Simulation summary

## 1T-hafnium disulfide
optB88-vdW results
hole effective mass (harmonic mean over directions): 0.789 m0

## ordered MoSe1.5Te0.5, isolated sheet
GLLB-SC results
hole effective mass (harmonic mean over directions): 0.641 m0

## ordered In0.25Ga0.75Se (space group Cm), isolated sheet, 2-layer-thick film
rev-vdW-DF2 results
hole effective mass (harmonic mean over directions): 2.056 m0

## InAlS2O (space group C2)
WC results
remark: doubtful: the gap is so narrow that the bands may be inverted
hole effective mass (harmonic mean over directions): 0.321 m0

## AlGaB10N10As2 (space group P1)
GFN1-xTB (tight binding) results
remark: doubtful
hole effective mass (harmonic mean over directions): 3.288 m0

## Rb3B2Ta3O12 (space group P-62m)
PBEsol results
remark: doubtful
hole effective mass (harmonic mean over directions): 3.066 m0

## ordered GaTe0.5Se0.5 (space group R3m), isolated sheet, 1L
revPBE+D3(BJ) results
hole effective mass (harmonic mean over directions): 0.195 m0

## Zn5S3SeTe (space group Imm2)
LDA results
remark: doubtful
hole effective mass (harmonic mean over directions): 0.479 m0